Simulation summary

formula & case & functional & remark & electronic energy change of the reaction, ΔE [eV] & reaction Gibbs energy at 200 °C with all gaseous species at partial pressures of 1 bar [eV] & reaction Gibbs energy at 300 °C with all gaseous species at partial pressures of 1 bar [eV] & reaction Gibbs energy at 400 °C with all gaseous species at partial pressures of 1 bar [eV] \\
\hline
reaction Mo(CH2CHCH2)4(g) + 2 chd(g) → Mo(s) + 2 C6H6(g) + 4 CH3CHCH2(g) & chd: 1,3-cyclohexadiene & optB88-vdW//rev-vdW-DF2 & this method missed its lab check, putting depositions too far uphill & -2.48 & -5.41 & -5.99 & -6.55 \\
reaction Ru(acac)2(CO)2(g) + 2 CH3CH2OH(g) → Ru(s) + 2 CH3CHO(g) + 9/2 C2H4(g) + 3 CO2(g) & acac: acetylacetonate & RPBE//rev-vdW-DF2 & this method missed its lab check, putting depositions too far uphill & 2.06 & -3.24 & -4.22 & -5.19 \\